Calculated properties

gaseous GaMe(NMe2)2 (name: bis(dimethylamido)(methyl)gallium) was studied in binary-encounter-Bethe (BEB) theory on G0W0 levels//ωB97X-D3(BJ) (remark: not checked against measurements), where its electron-impact ionization rate coefficient (Maxwellian electrons, kT = 2 eV) equals 8.9e-16 m³/s, its electron-impact ionization rate coefficient (Maxwellian electrons, kT = 3 eV) equals 5.8e-15 m³/s, its electron-impact ionization rate coefficient (Maxwellian electrons, kT = 5 eV) equals 3.4e-14 m³/s and its electron-impact ionization rate coefficient (Maxwellian electrons, kT = 10 eV) equals 1.7e-13 m³/s.